Computed values

Q: What does DFT (PBEsol) give for AgHgH3 (Pm-3m) (at the lattice parameters of NaHgH3)?
A: The electronic DOS in a window of about ±0.2 eV centered on the Fermi energy is 0.207 states/eV per atom.

Task: estimate the LAK result for L12 Pd3Sn (Pm-3m) (at the lattice parameters of Pd3Ga) (remark: doubtful).
Answer: electronic DOS in a window of about ±0.2 eV centered on the Fermi energy 0.194 states/eV per atom

Q: What does DFT (PBE) give for Ta3WMo2 (Amm2) (-0.75% uniaxial deformation along [010])?
A: The electronic DOS in a window of about ±0.2 eV centered on the Fermi energy is 0.692 states/eV per atom.

Task: estimate the DFT-LDA result for NiZnO4 (Amm2).
Answer: electronic DOS in a window of about ±0.2 eV centered on the Fermi energy 0.449 states/eV per atom

Task: estimate the DFT (PBEsol) result for Na2Mg2CSe (Pmm2) (at the lattice parameters of Na2Mg2CTe).
Answer: electronic DOS in a window of about ±0.2 eV centered on the Fermi energy 0.081 states/eV per atom

Task: estimate the DFT-LDA result for TiNbC (P3m1).
Answer: electronic DOS in a window of about ±0.2 eV centered on the Fermi energy 1.012 states/eV per atom and average band velocity magnitude at E_F 2.526 10⁵ m/s

Q: What does DFT (PBEsol) give for TiVMoSi6 (P2)?
A: The electronic DOS in a window of about ±0.2 eV centered on the Fermi energy is 0.401 states/eV per atom.

Q: What does DFT-LDA give for Zr2AlC MAX phase?
A: The electronic DOS in a window of about ±0.2 eV centered on the Fermi energy is 0.346 states/eV per atom.

Q: What does r2SCAN meta-GGA give for Pt2IrIn (P4/mmm)?
A: The electronic DOS in a window of about ±0.2 eV centered on the Fermi energy is 0.662 states/eV per atom and the average band velocity magnitude at E_F is 5.089 10⁵ m/s.

Task: estimate the r2SCAN meta-GGA result for Hf2NbN2 (R3m) (remark: doubtful: the average over energy may be far from the value at the Fermi level itself, and can even change the other way).
Answer: electronic DOS in a window of about ±0.2 eV centered on the Fermi energy 0.355 states/eV per atom

Task: estimate the DFT-LDA result for VNiF (R3m) ((0001) biaxial strain, ε = -2.25%).
Answer: electronic DOS in a window of about ±0.2 eV centered on the Fermi energy 0.934 states/eV per atom and average band velocity magnitude at E_F 2.687 10⁵ m/s

Q: What does DFT-LDA give for BaZrGe2 (Pmn21) (+1% uniaxial strain along [010])?
A: The electronic DOS in a window of about ±0.2 eV centered on the Fermi energy is 0.607 states/eV per atom, the energy difference ΔE with respect to the unstrained lattice is 0.619 meV atom⁻¹ and the tension-positive uniaxial stress is 0.946 GPa.

Task: estimate the rVV10 result for ordered CdS0.5Se0.5 (Amm2).
Answer: electronic DOS in a window of about ±0.2 eV centered on the Fermi energy 0.062 states/eV per atom

Q: What does LAK give for Nb2AsP (Imm2) (-0.75% biaxial strain in the (001) plane)?
A: The electronic DOS in a window of about ±0.2 eV centered on the Fermi energy is 0.147 states/eV per atom.

Task: estimate the DFT (PBE) result for Mn2SiGe (P21) (+1.12% shear strain between [100] and [010]).
Answer: electronic DOS in a window of about ±0.2 eV centered on the Fermi energy 0.690 states/eV per atom, spin polarisation of the electronic states near the Fermi level -42.60 %, largest on-site spin moment 1.132 Bohr magnetons, energy difference ΔE with respect to the unstrained lattice 0.604 meV atom⁻¹ and tangential stress 1.390 GPa

Task: estimate the DFT (PBE) result for Ir2PtCuAl4 (Pm).
Answer: electronic DOS in a window of about ±0.2 eV centered on the Fermi energy 0.456 states/eV per atom